| Formula | Space group | System | Functional | Mean atomic volume [Å3/atom] |
|---|---|---|---|---|
| V₆SnSb | Pm-3, #200 | (110)-plane biaxial strain: -1% | DFT (PBE) | 15 |